Q: What does r2SCAN+U give for Co$_3$Na$_2$O$_6$ in #12?
A: The cell volume per atom is 10.1 Å³/atom.

Task: estimate the DFT (r2SCAN) result for CuTa4Te4Se4 in F-43m.
Answer: cell volume per atom 24.6 Å³/atom

Q: What does DFT (r2SCAN) give for tetragonal DyCu2Si2 in I4/mmm?
A: The cell volume per atom is 15.5 Å³/atom.

Task: estimate the DFT (r2SCAN) result for AlCN$_2$Ti$_4$ in #194.
Answer: cell volume per atom 11.4 Å³/atom